When YRh2B2C (I4/mmm, #139) is calculated with SevenNet-l3i5 (machine-learned potential), the volume per atom is 12 A^3/atom.
We ran DFT-PBEsol on InZr5N4 (C2/m, #12) and found that its volume per atom is 14 A^3/atom.
We ran DFT-r2SCAN on MgZn2S3 (Cmc2_1, #36) and found that its volume per atom is 21 A^3/atom.
We ran MACE-MPA-0 (machine-learned potential) on TiNb2 (I4/mmm, #139) and found that its volume per atom is 18 A^3/atom.